Simulation summary

At the r2SCAN+D3(BJ) level, In2AlGaSe6 (space group R3m) (-1.5% uniaxial strain along [11-20]) shows a mean transverse strain ε$_{trans}$ of 0.365 %.